formula  case  method  remark  ΔG⦵ at 25 °C [kJ/mol]
aqueous conversion of [WF2(OH)4]²⁻ (octahedral, triplet) to [WO2F2]²⁻ (square planar, singlet)  balancing H2O in the liquid state  ωB97M-V/SMD//B3LYP-D4 with no outer waters  not checked against measurements  23.0
aqueous conversion of [TeF2(OH)3]⁻ (distorted square pyramidal, singlet) to [TeOF2(OH)]⁻ (seesaw, singlet)  balancing H2O in the liquid state  LC-ωPBE-D3(BJ)/SMD//B3LYP-D4 with no outer waters  not checked against measurements  -21.9
aqueous conversion of [Sn(C2H7O7P2)(H2O)4]⁺ (roughly square pyramidal, singlet, ligand bound by 1 phosphoryl O, protonated at alcohol O and phosphoryl O ×3) to [Sn(C2H7O7P2)(H2O)3]⁺ (seesaw, singlet, ligand bound by 1 phosphoryl O, protonated at alcohol O and phosphoryl O ×3)  balanced by liquid water; ligand, in any protonation state: 1-hydroxyethane-1,1-diphosphonate  LC-ωPBE-D3(BJ)/SMD//B3LYP-D4 with no outer waters  not checked against measurements  -6.5
aqueous conversion of [La(C10H12N2O8)(H2O)3]⁻ (roughly capped square antiprismatic, singlet, ligand bound by 2 amine N and 4 carboxyl O) to [La(C10H12N2O8)(H2O)]⁻ (pentagonal bipyramidal, singlet, ligand bound by 2 amine N and 4 carboxyl O)  balanced by liquid water; ligand, in any protonation state: ethylenediaminetetraacetate  PBE0-D3(BJ)/SMD//B3LYP-D4 with no outer waters  not checked against measurements  -17.9
aqueous conversion of [VO(SO4)(H2O)4] (distorted octahedral, doublet, ligand bound by 1 sulfuryl O) to [VO(SO4)(H2O)2] (square pyramidal, doublet, ligand bound by 2 sulfuryl O)  balanced by liquid water; ligand, in any protonation state: sulfate  r2SCAN-D4/SMD//B3LYP-D4 with no outer waters  not checked against measurements  3.7
aqueous conversion of [Bi(C3H4N2)2(H2O)6]³⁺ (dodecahedral, singlet, ligand bound by 2 ring N, protonated at ring N ×2) to [Bi(C3H4N2)2(H2O)5]³⁺ (pentagonal bipyramidal, singlet, ligand bound by 2 ring N, protonated at ring N ×2)  balanced by liquid water; ligand, in any protonation state: imidazole  ωB97M-V/SMD//B3LYP-D4 with no outer waters  not checked against measurements  -4.1
aqueous conversion of [Fe(C2H3O2)3(H2O)3] (octahedral, sextet, ligand bound by 3 carboxyl O) to [Fe(C2H3O2)3(H2O)] (octahedral, sextet, ligand bound by 5 carboxyl O)  balanced by liquid water; ligand, in any protonation state: acetate  r2SCAN-D4/SMD//B3LYP-D4 with no outer waters  not checked against measurements  1.6
aqueous conversion of [Zn(C3H4N2)2(OH)(H2O)2]⁺ (trigonal bipyramidal, singlet, ligand bound by 2 ring N, protonated at ring N ×2) to [Zn(C3H3N2)(C3H4N2)(H2O)3]⁺ (trigonal bipyramidal, singlet, ligand bound by 2 ring N, protonated at ring N)  balanced by liquid water; ligand, in any protonation state: pyrazole  ωB97M-V/SMD//B3LYP-D4 with no outer waters  not checked against measurements  2.3
aqueous conversion of [Cr(C2H8N2)(OH)(H2O)3]²⁺ (octahedral, quartet, ligand bound by 2 amine N) to [Cr(C2H9N2)(OH)2(H2O)3]²⁺ (octahedral, quartet, ligand bound by 1 amine N, protonated at amine N)  balanced by liquid water; ligand, in any protonation state: ethylenediamine  r2SCAN-D4/SMD//B3LYP-D4 with no outer waters  not checked against measurements  21.5
aqueous conversion of [Ce(SO4)(H2O)7]²⁺ (tricapped trigonal prismatic, singlet, ligand bound by 2 sulfuryl O) to [Ce(SO4)(H2O)6]²⁺ (dodecahedral, singlet, ligand bound by 2 sulfuryl O)  balanced by liquid water; ligand, in any protonation state: sulfate  r2SCAN-D4/SMD//B3LYP-D4 with no outer waters  not checked against measurements  11.0
aqueous conversion of [Ti(H2PO4)(H3PO4)(OH)(H2O)3]²⁺ (octahedral, singlet, ligand bound by 2 phosphoryl O, protonated at phosphoryl O ×5) to [Ti(H3PO4)2(OH)2(H2O)2]²⁺ (octahedral, singlet, ligand bound by 2 phosphoryl O, protonated at phosphoryl O ×6)  balanced by liquid water; ligand, in any protonation state: phosphate  PBE0-D3(BJ)/SMD//B3LYP-D4 with no outer waters  not checked against measurements  15.1
aqueous conversion of [VO(C6H4O2)(H2O)3] (octahedral, doublet, ligand bound by 2 phenolic O) to [VO(C6H4O2)(H2O)2] (square pyramidal, doublet, ligand bound by 2 phenolic O)  balanced by liquid water; ligand, in any protonation state: catecholate  ωB97M-V/SMD//B3LYP-D4 with 12 explicit outer waters and a learned potential's vibrations  not checked against measurements; unsure by about 10 kJ/mol  1.0
aqueous conversion of [Zr(C4H5NO4)(OH)2(H2O)2] (pentagonal bipyramidal, singlet, ligand bound by 1 amine N and 2 carboxyl O) to [Zr(C4H5NO4)(OH)2(H2O)3] (dodecahedral, singlet, ligand bound by 1 amine N and 2 carboxyl O)  balanced by liquid water; ligand, in any protonation state: iminodiacetate  LC-ωPBE-D3(BJ)/SMD//B3LYP-D4 with no outer waters  not checked against measurements  26.1
the aqueous conversion of [Ca(C2H4NO2)(OH)(H2O)5] (capped trigonal prismatic, singlet, ligand bound by 1 carboxyl O) to [Ca(C2H4NO2)(OH)(H2O)4] (octahedral, singlet, ligand bound by 1 carboxyl O)  balanced by liquid water; ligand, in any protonation state: glycinate  LC-ωPBE-D3(BJ)/SMD//B3LYP-D4 with no outer waters  not checked against measurements  5.5
aqueous conversion of [Hf(C2H3O2)2(OH)3(H2O)]⁻ (pentagonal bipyramidal, singlet, ligand bound by 3 carboxyl O) to [Hf(C2H3O2)2(OH)3(H2O)]⁻ (octahedral, singlet, ligand bound by 2 carboxyl O)  ligand, in any protonation state: acetate  LC-ωPBE-D3(BJ)/SMD//B3LYP-D4 with no outer waters  not checked against measurements  -9.1
reaction [Ti(NH3)(OH)4(H2O)] (distorted octahedral, S = 0) → [Ti(NH3)(OH)4] (trigonal bipyramidal, S = 0) in water  balancing H2O in the liquid state  r2SCAN-D4/SMD//B3LYP-D4 with no outer waters  not checked against measurements  -8.1
aqueous conversion of [Ge(C6H5O3)(OH)4]⁻ (octahedral, singlet, ligand bound by 1 carbonyl O and 1 phenolic O) to [Ge(C6H5O3)(OH)4]⁻ (trigonal bipyramidal, singlet, ligand bound by 1 phenolic O)  ligand, in any protonation state: maltolate  r2SCAN-D4/SMD//B3LYP-D4 with no outer waters  not checked against measurements  11.8
the aqueous conversion of [Au(C2H3N3)2(H2O)2]³⁺ (square planar, singlet, ligand bound by 2 ring N, protonated at ring N ×2) to [Au(C2H3N3)(C2H4N3)(OH)(H2O)]³⁺ (square planar, singlet, ligand bound by 2 ring N, protonated at ring N ×3)  balanced by liquid water; ligand, in any protonation state: 1,2,4-triazole  LC-ωPBE-D3(BJ)/SMD//B3LYP-D4 with no outer waters  not checked against measurements  -1.1
aqueous conversion of [Zr(C2H3O2)2(H2O)4]²⁺ (dodecahedral, singlet, ligand bound by 4 carboxyl O) to [Zr(C2H3O2)2(H2O)6]²⁺ (dodecahedral, singlet, ligand bound by 2 carboxyl O)  balanced by liquid water; ligand, in any protonation state: acetate  PBE0-D3(BJ)/SMD//B3LYP-D4 with no outer waters  not checked against measurements  19.2
the aqueous conversion of [TiCl(OH)3(H2O)2]⁻ (distorted octahedral, doublet) to [TiCl(OH)3]⁻ (tetrahedral, doublet)  balanced by liquid water  PBE0-D3(BJ)/SMD//B3LYP-D4 with no outer waters  not checked against measurements  -9.1
aqueous conversion of [Cu(NH3)3(H2O)3]³⁺ (octahedral, singlet) to [Cu(NH3)3(H2O)2]³⁺ (square pyramidal, singlet)  balancing H2O in the liquid state  PBE0-D3(BJ)/SMD//B3LYP-D4 with no outer waters  not checked against measurements  4.6
the aqueous conversion of [La(C3H2O4)2(H2O)7]⁻ (tricapped trigonal prismatic, singlet, ligand bound by 2 carboxyl O) to [La(C3H2O4)2(H2O)6]⁻ (tricapped trigonal prismatic, singlet, ligand bound by 3 carboxyl O)  balanced by liquid water; ligand, in any protonation state: malonate  r2SCAN-D4/SMD//B3LYP-D4 with no outer waters  not checked against measurements  2.0
the aqueous conversion of [RuO(C3H2O4)(H2O)3] (octahedral, triplet, ligand bound by 2 carboxyl O) to [Ru(C3H2O4)(OH)2(H2O)] (trigonal bipyramidal, singlet, ligand bound by 2 carboxyl O)  balanced by liquid water; ligand, in any protonation state: malonate  LC-ωPBE-D3(BJ)/SMD//B3LYP-D4 with no outer waters  not checked against measurements  25.9
aqueous conversion of [Zn(C2H4NO2)3]⁻ (distorted octahedral, singlet, ligand bound by 3 amine N and 3 carboxyl O) to [Zn(C2H4NO2)3(H2O)]⁻ (octahedral, singlet, ligand bound by 3 amine N and 2 carboxyl O)  balanced by liquid water; ligand, in any protonation state: glycinate  LC-ωPBE-D3(BJ)/SMD//B3LYP-D4 with no outer waters  not checked against measurements  33.1
aqueous conversion of [Sn(C6H5O7)(OH)2(H2O)]⁻ (octahedral, singlet, ligand bound by 1 alcohol O and 2 carboxyl O, protonated at carboxyl O) to [Sn(C6H6O7)(OH)3(H2O)]⁻ (octahedral, singlet, ligand bound by 1 alcohol O and 1 carboxyl O, protonated at carboxyl O ×2)  balanced by liquid water; ligand, in any protonation state: citrate  PBE0-D3(BJ)/SMD//B3LYP-D4 with no outer waters  not checked against measurements  30.1
aqueous conversion of [Hf(C7H5O2)(OH)3(H2O)2] (distorted pentagonal bipyramidal, singlet, ligand bound by 2 carboxyl O) to [Hf(C7H5O2)(OH)3(H2O)3] (capped octahedral, singlet, ligand bound by 1 carboxyl O)  balanced by liquid water; ligand, in any protonation state: benzoate  r2SCAN-D4/SMD//B3LYP-D4 with no outer waters  not checked against measurements  14.5
the aqueous conversion of [Co(H2PO4)2(H2O)4]⁺ (octahedral, singlet, ligand bound by 2 phosphoryl O, protonated at phosphoryl O ×4) to [Co(H2PO4)(H3PO4)(OH)(H2O)2]⁺ (trigonal bipyramidal, quintet, ligand bound by 2 phosphoryl O, protonated at phosphoryl O ×5)  balanced by liquid water; ligand, in any protonation state: phosphate  r2SCAN-D4/SMD//B3LYP-D4 with no outer waters  not checked against measurements  39.7
aqueous conversion of [Sn(H2PO4)2(H2O)] (distorted trigonal pyramidal, singlet, ligand bound by 2 phosphoryl O, protonated at phosphoryl O ×4) to [Sn(H2PO4)2(H2O)2] (seesaw, singlet, ligand bound by 2 phosphoryl O, protonated at phosphoryl O ×4)  balanced by liquid water; ligand, in any protonation state: phosphate  r2SCAN-D4/SMD//B3LYP-D4 with no outer waters  not checked against measurements  9.6
aqueous conversion of [La(C2H3O2)2(H2O)5]⁺ (distorted capped square antiprismatic, singlet, ligand bound by 4 carboxyl O) to [La(C2H3O2)2(H2O)6]⁺ (capped square antiprismatic, singlet, ligand bound by 3 carboxyl O)  balanced by liquid water; ligand, in any protonation state: acetate  LC-ωPBE-D3(BJ)/SMD//B3LYP-D4 with no outer waters  not checked against measurements  10.8
aqueous conversion of [Ce(C2O4)2(OH)(H2O)2]²⁻ (distorted capped trigonal prismatic, doublet, ligand bound by 4 carboxyl O) to [Ce(C2O4)2(OH)(H2O)]²⁻ (trigonal prismatic, doublet, ligand bound by 4 carboxyl O)  balanced by liquid water; ligand, in any protonation state: oxalate  r2SCAN-D4/SMD//B3LYP-D4 with no outer waters  not checked against measurements; Ce's f orbital was held fixed, which can move it by several kJ/mol  -7.1
aqueous conversion of [Cu(C8H4O4)(H2O)2]⁻ (T-shaped, singlet, ligand bound by 1 carboxyl O) to [Cu(C8H4O4)(H2O)3]⁻ (tetrahedral, singlet, ligand bound by 1 carboxyl O)  balanced by liquid water; ligand, in any protonation state: phthalate  LC-ωPBE-D3(BJ)/SMD//B3LYP-D4 with no outer waters  not checked against measurements  4.1
aqueous conversion of [Co(C2H3O2)(OH)(H2O)4]⁺ (octahedral, singlet, ligand bound by 1 carboxyl O) to [Co(C2H3O2)(OH)(H2O)3]⁺ (octahedral, quintet, ligand bound by 2 carboxyl O)  balanced by liquid water; ligand, in any protonation state: acetate  r2SCAN-D4/SMD//B3LYP-D4 with no outer waters  not checked against measurements  9.0